r2SCAN+rVV10 run on ordered Na0.8Li0.2Br in C2/m, monoclinic finished: energy above hull = 8 meV/atom, cohesive energy = 3.14 eV/atom, density = 3.37 g/cm³
r2SCAN run on Ag1 F2 Mn1 Se1 in P4/mmm, tetragonal finished: mean spins with what they induce (Mn) = 4.39 μB
r2SCAN run on SrCa2Ag2Sn2 in R-3m (remark: metallic, and in good metals electrons carry most of the heat) finished: bulk over shear modulus = 1.50, longitudinal sound speed = 3.83 km/s, transverse sound speed = 2.28 km/s, mean sound speed = 2.52 km/s, Debye temperature = 245 K, minimum lattice thermal conductivity = 0.50 W/(m K)
r2SCAN+rVV10 run on Br1 H2 Sc1 in R-3m, rhombohedral finished: electron effective mass = 0.97 electron masses
r2SCAN run on Co1 In1 Y4 in C2/c, monoclinic finished: formation energy = -0.25 eV per atom
r2SCAN run on Ag1 Al5 Ga2 in I4/mmm, tetragonal finished: electrons per atom (filled shells, Al 3p) = 2.0, band centre from the Fermi level (filled shells, Al 3p) = -4.70 eV
r2SCAN run on zinc pyroarsenate (Zn2As2O7) in C2/m, monoclinic finished: electron mass (at 13° from c) = 0.31 m_e, electron mass (at 13° from the normal to the bc plane) = 0.32 m_e, electron mass (along b) = 0.33 m_e
r2SCAN+U+rVV10 run on Rb2MnSnCl6 in Fm-3m finished: largest spin moment within a sphere = 4.44 μB